Calculated properties

| Crystal | Case | Theory | Remark | Forward barrier E_a,fwd, referenced to the adsorbed reactant [eV] |
|---|---|---|---|---|
| MoCl5* → MoCl4* + Cl* on Mo(110) precovered with 10.7 NH/nm² | periodic surface cell of 1.12 square nanometres | RPBE//rev-vdW-DF2 | the layer rearranges into a higher form than its reference, and a lower one may exist; an adsorbed state may be short-lived; the barrier may be too high, as the path starts above the reactants' lowest state | 1.93 |